DFT results

HfZrO4 (HZO) [Pc], Fe atom occupying a Hf lattice site, polar orthorhombic phase, Hf and Zr in alternate (001) planes, charge +1, spin 5/2, about C1 symmetry, nucleus: O with 1 Fe at 1.88 Å, 1 Hf at 2.11 Å and 1 Zr at 2.23 Å, 1.88 Å from the atom with the most spin | r²SCAN on HSE06 geometries (remark: a lower, rearranged state exists) | ¹⁷O quadrupolar coupling constant C_Q -4.41 MHz | integrated spin magnetization in the atom's Voronoi volume 0.116 electrons
α-Al2O3 [R-3c], Hf on Al's site next to interstitial O, charge +2, spin 1/2, about C1 symmetry, nucleus: O with 1 O at 1.35 Å, 1 Al at 1.78 Å and 1 Hf at 2.45 Å, part of the defect and with the most spin | HSE06 (remark: the sign means little, as η is near 1) | ¹⁷O quadrupolar coupling constant C_Q -14.0 MHz | asymmetry parameter of the electric-field-gradient (EFG) tensor 0.96
HfO2 [Pca21], F on O's site next to Sr on Hf's site, charge 0, spin 1/2, on the O site with 3 Hf at a mean 2.10 Å, about C1 symmetry, nucleus: O with 3 Hf at 2.03 to 2.14 Å, 4.54 Å from the atom with the most spin | r²SCAN on HSE06 geometries (remark: this charge is never the stable one; the electron may be partly the host's own) | ¹⁷O quadrupolar coupling constant C_Q 1.35 MHz | integrated spin magnetization in the atom's Voronoi volume 0.021 electrons
rock-salt magnesium oxide, Ti atom occupying a Mg lattice site neighboring a Mg monovacancy, charge -2, spin 1, about C2v symmetry, nucleus: O with 6 Mg at 2.07 to 2.18 Å, 4.7 Å from the atom with the most spin, mean of 4 alike | r²SCAN on HSE06 geometries | ¹⁷O quadrupolar coupling constant C_Q 0.26 MHz | integrated spin magnetization in the atom's Voronoi volume 0.001 electrons
rutile titanium dioxide, Pt atom occupying a Ti lattice site, charge +2, spin 1, about C1 symmetry, nucleus: O with 3 Ti at 1.92 to 1.99 Å, 2.77 Å from the atom with the most spin, mean of 2 alike | PBEsol on HSE06 geometries (remark: the sign means little, as η is near 1) | ¹⁷O quadrupolar coupling constant C_Q 0.92 MHz
alpha-quartz silica, Ga atom occupying a Si lattice site neighboring an interstitial Li atom, charge -1, spin 1/2, about C1 symmetry, nucleus: O with 1 Si at 1.58 Å, 1 Li at 1.82 Å and 1 Ga at 2.01 Å, 2.01 Å from the atom with the most spin | r²SCAN on HSE06 geometries (remark: this charge is never the stable one) | ¹⁷O quadrupolar coupling constant C_Q -4.04 MHz | integrated spin magnetization in the atom's Voronoi volume 0.012 electrons
tetragonal HfSiO4 (hafnium silicate) [I4_1/amd], B atom occupying a Si lattice site neighboring an Y atom occupying a Hf lattice site, charge -1, spin 1/2, about Cs symmetry, nucleus: O with 1 Si at 1.63 Å and 2 Hf at 2.12 to 2.24 Å, 4.56 Å from the atom with the most spin, mean of 2 alike | PBEsol on HSE06 geometries (remark: the sign means little, as η is near 1) | ¹⁷O quadrupolar coupling constant C_Q -2.47 MHz
monoclinic ZrO2 [P21/c], Cr on Zr's site, charge +1, spin 1/2, about C1 symmetry, nucleus: O with 1 Cr at 2.03 Å and 3 Zr at 2.18 to 2.55 Å, 2.03 Å from the atom with the most spin | r²SCAN on HSE06 geometries | ¹⁷O quadrupolar coupling constant C_Q -3.44 MHz | integrated spin magnetization in the atom's Voronoi volume 0.001 electrons
bixbyite indium oxide, Tc atom occupying an In lattice site, charge +1, spin 3/2, on the In site with 6 O at a mean 2.18 Å, about S6 symmetry, nucleus: O with 4 In at 2.15 to 2.20 Å, 4.51 Å from the atom with the most spin, mean of 6 alike | r²SCAN on HSE06 geometries | ¹⁷O quadrupolar coupling constant C_Q 1.11 MHz | integrated spin magnetization in the atom's Voronoi volume 0.002 electrons